DFT results

initially bare GaN(10-10) surface at HBr coverage of 1.0 nm⁻², 0.99 nm² cell by r2SCAN+rVV10 -> E$_{HOMO}$ of the slab's top half (vs. vacuum level) -6.32 eV, lowest unoccupied eigenvalue of the upper half of the slab, aligned to the vacuum level -4.30 eV
V_O near the orthorhombic HfO$_2$(100)/amorphous SiO$_2$ interface, 4.5 Å into the orthorhombic HfO2 from interface 1, at a site bonded to 3 Hf by HISS (remark: one site in one model; a nearby site is lower; a lower state of another sort isn't counted; the same calculation in HSE06 missed its lab check) -> ε(+2/+1) − E$_{VBM}$ (orthorhombic HfO$_2$) 4.61 eV
wurtzite-phase ZnO(0001) ALD starting surface with 5.6 bridging hydroxyls (OH) per nm², reaction O-Ga(NMe2)2* + H2O → O-Ga(NMe2)(OH)* + HNMe2 (co-reactant's ligand exchange; following O-H* + Ga(NMe2)3 → O-Ga(NMe2)2* + HNMe2; the grafted Ga is bonded to one O and one OH of the surface), 1.08 nm² cell by transition-state theory on RPBE//r2SCAN+rVV10 (remark: r2SCAN+rVV10 missed its lab check on barriers; a higher saddle may lie on the way; a lower path may exist; the barrier may be largely the molecule's release from another site; the polar slab has an unscreened field) -> log₁₀ of the rate of crossing the barrier from the gas, per free site, in s⁻¹, at p = 1 Torr and T = 300 °C -1.7, log₁₀ of the rate of crossing the barrier from the gas, per free site, in s⁻¹, at p = 1 Torr and T = 400 °C -1.1, base-10 logarithm of the rate constant (s⁻¹) at 100 °C, with the adsorbed state as the initial state -0.2, base-10 logarithm of the rate constant (s⁻¹) at 200 °C, with the adsorbed state as the initial state 2.7, base-10 logarithm of the rate constant (s⁻¹) at 300 °C, with the adsorbed state as the initial state 4.6, base-10 logarithm of the rate constant (s⁻¹) at 400 °C, with the adsorbed state as the initial state 5.9
H$_2$* → 2H* step on Ru(10-15) precovered with N,N'-dimethylacetamidinate (Me-amd) at 2.4 per nm², 1.69 nm² cell, Me-amd: N,N'-dimethylacetamidinate by rev-vdW-DF2 (remark: not checked against measurements; an adsorbed state may be short-lived; it may split as it lands) -> ΔE$_{rxn}$ (species adsorbed separately) -0.74 eV
reaction of H$_3$PO$_4$ with Ga(OH)$_2$(H$_2$O)–PH$_2$ (model compound for GaP) that cleaves the Ga–P linkage in aqueous solution, 6 further explicit waters, etchant at 1 mol/L, a path on which the metal first binds the new group by ωB97M-V/C-PCM//B3LYP-D4 (remark: this method missed its lab check; the metal has fewer neighbors than in many solids, so may react far more easily than its film; the metal may hold too few waters; ωB97M-V's barriers on metals are below measured ones) -> effective activation Gibbs energy at 25 °C (maximum rise above the lowest preceding minimum, reactants included) 74.1 kJ/mol, log10 of the Eyring rate constant per bond (s⁻¹) at 25 °C and 1 M etchant -0.2
aqueous oxidation of the Si-Ge bond of Si(OH)-Ge at a corner of a ten-atom cage cut from silicon and capped with H, as on a (111) face, with Si elsewhere (a cluster model of SiGe) by H2O2, 3 further explicit waters, etchant at 1 mol/L, multistep oxidation by PBE0-D3(BJ)/SMD//B3LYP-D4 (remark: this method missed its lab check; ωB97M-V's barriers for Ge and SiGe are far above those from measured etch rates) -> effective activation Gibbs energy at 25 °C (maximum rise above the lowest preceding minimum, reactants included) 83.1 kJ/mol, log10 of the Eyring rate constant per bond (s⁻¹) at 25 °C and 1 M etchant -1.8
amorphous HfO$_2$ surface at a coverage of 6.7 OH per nm², N atom (bonded to 2 C and Ta; one of 4 alike) of intact adsorbed Ta(NMe2)5, coverage 0.84 per nm² by r2SCAN+rVV10 (remark: one small patch, and a learned potential made the glass; a bond of the surface opens) -> shortest N-C bond distance 1.45 Å, longest N–C bond length 1.46 Å, N–Ta bond length 2.05 Å, Δz above the uppermost heavy atom of the adsorbate-free surface 2.1 Å
Zn/Mo(100) (single adatom) by GGA-PBEsol (remark: the same calculation in r2SCAN+rVV10 missed its lab check on metal adatoms) -> E$_{ad}$, free-atom reference (negative for exothermic adsorption) -2.391 eV
one Si atom on free-standing graphene with a divacancy rebuilt as three pentagons and three heptagons by rev-vdW-DF2 on r2SCAN+rVV10 geometries (remark: barely checked against measurements) -> energy released on binding the free atom at its most stable site 3.14 eV, energy relative to an adatom on the pristine sheet, at its deepest site -2.46 eV
wet-etch step in which F⁻, with NH$_4$⁺ present, breaks the Si-Si bond of SiHF-Si on an edge of a ten-atom silicon cluster terminated by H (cluster model of the (100) Si face), in aqueous solution, 3 further explicit waters, etchant at 1 mol/L, its parts already together, associative path by ωB97M-V/C-PCM//B3LYP-D4 (remark: this method missed its lab check; no saddle was found, so a constrained structure stands in for it; in ωB97M-V/SMD it lies below a neighboring minimum, so is no barrier from that side) -> Gibbs free energy ΔG at 25 °C of the second transition state, in which the Si–Si bond breaks, referenced to infinitely separated reactants 49.3 kJ/mol
non-crystalline In-Ga oxide of metal composition In:Ga = 1:2, Ga atom (neighbours O at 1.81, 1.85 and 1.90 Å; H at 1.58 Å; nearest metal In at 2.95 Å; 1.58 Å from the defect) at an O vacancy holding one H (charge 0; as H on metal; the missing O was bonded to 1 In and 3 Ga; nearest metals Ga at 1.4 Å, Ga at 2.2 Å, In at 2.3 Å, Ga at 2.7 Å and Ga at 3.3 Å) by HSE06 on r2SCAN geometries (remark: not checked against measurements; a learned potential made the glass; it may ionize in a larger cell; this method's Ga and In couplings were 30 to 70% too small in two measured radicals; the isotropic part lacks core polarization; this form is never the stable one in HSE06) -> isotropic average Tr(A)/3 of the ⁶⁹Ga hyperfine tensor 854 MHz, smallest-magnitude principal component of the ⁶⁹Ga HFC tensor 826 MHz, principal value of A(⁶⁹Ga) with the second-largest magnitude 827 MHz, ⁶⁹Ga hyperfine principal value (largest in magnitude) 909 MHz
reaction Al(Me-amd)Cl2* → AlCl2* + Me-amd* on Al/Cu-terminated θ-CuAl2(101), Me-amd: N,N'-dimethylacetamidinate by harmonic transition-state theory on optB88-vdW//rev-vdW-DF2 (remark: the same calculation in rev-vdW-DF2 missed its lab check on barriers; a lower minimum than the products' lies just after the saddle) -> log10 of the reverse reaction rate per site in s⁻¹ at unit coverages and 300 °C 13.1